Calculated properties

YAsO in Imm2
functional: r²SCAN
average partial charge on yttrium by Bader partitioning: 2.12 e
average partial charge on arsenic by Bader partitioning: -0.68 e
average partial charge on oxygen by Bader partitioning: -1.44 e

TcC$_3$O$_3$Cl in I-43m
functional: r2SCAN+rVV10
shear modulus of elasticity: 8.1 GPa
Young's modulus of elasticity: 20.5 GPa
Poisson's ratio: 0.27
ρ: 2.79 g/cc
bulk modulus of elasticity: 14.6 GPa
universal elastic anisotropy index: 0.90